hexagonal germanium dioxide, F(O)–Y(Ge) center, charge +1, spin 1/2, about C1 symmetry, nucleus: Ge with 4 O at 1.71 to 1.77 Å, 4.03 Å from the atom with the most spin
functional: r2SCAN on HSE06 geometries
remark: the isotropic part lacks core polarization
isotropic ⁷³Ge hyperfine constant: 1.92 MHz
anisotropic ⁷³Ge hyperfine coupling constant b (A∥ = a + 2b): -0.08 MHz

diamond-cubic Ge (Fd-3m), Sb on Ge's site next to a vacancy of Ge, at the measured lattice, charge -2, spin 1/2, about Cs symmetry, nucleus: Ge with 4 Ge at 2.46 to 2.53 Å, 2.53 Å from the atom with the most spin, mean of 2 alike
functional: DD-PBE0 on HSE06 geometries
remark: probably depends on the cell's size; the isotropic part lacks core polarization
isotropic ⁷³Ge hyperfine constant: -17.9 MHz
anisotropic ⁷³Ge hyperfine coupling constant b (A∥ = a + 2b): -2.83 MHz

zinc-blende SiGe, Ag(Si) center, an ordered alloy, charge 0, spin 1/2, about Cs symmetry, nucleus: Ge with 3 Si at 2.38 to 2.40 Å and 1 Ag at 2.54 Å, with the most spin, mean of 2 alike
functional: r2SCAN on HSE06 geometries
remark: not the lowest state that a search found; not HSE06's ground state; may be spin-contaminated; sensitive to the k-mesh; rough, as it's sensitive to the k-mesh; the isotropic part lacks core polarization
isotropic ⁷³Ge hyperfine constant: -39.0 MHz
anisotropic ⁷³Ge hyperfine coupling constant b (A∥ = a + 2b): -12.4 MHz